DFT results

Compound & Symmetry & Case & Method & Remark & Result \\
\hline
CuP4(010) surface & P2_1/c, No. 14 & 7.3 Å thick & r2SCAN meta-GGA & - & electron work function 5.20 eV \\
Al4Nb2La & I4/mmm, No. 139 & - & SG4 & doubtful: it includes the strain energy of another functional's geometry & formation energy per atom -0.36 eV atom⁻¹ \\
CuSc2Y & Cmcm, No. 63 & - & PET-OMAD-S (machine-learned potential) & without LO-TO splitting & highest Γ-point phonon frequency 240 cm^-1 \\
Ir4Sb4SeS3 & R3, No. 146 & - & revTPSS & - & hole eff. mass (directional harmonic avg.) 0.431 m0 \\
Zn9Au2Ca3 & C2/m, No. 12 & - & HSE06 hybrid DFT & - & electronic density of states near the Fermi level (within about 0.4 eV) 0.326 states/eV per atom \\
Pt3Ti5 & Cmmm, No. 65 & Zn incorporated on the Pt sublattice (next to 4 Pt and 8 Ti), 1/12 substitution & r2SCAN meta-GGA & - & electronic density of states near the Fermi level (within about 0.4 eV) 1.118 states/eV per atom \\
SnVHf10Sb4 & C2, No. 5 & Ta incorporated on the Hf sublattice (6-fold site), 1/20 substitution & PET-MAD-S 1.6 (machine-learned potential) & - & substitution energy E_sub 0.45 eV \\
LaCu4Si2 & P2/m & - & r2SCAN meta-GGA & - & cell length a 4.144 Å; unit-cell parameter b 4.152 Å; lattice parameter c 6.633 Å; theoretical density 6.881 g cm⁻³; ⟨d_NN⟩ 2.492 Å; average distance d_avg from Cu to the 2 nearest atoms 2.379 Å \\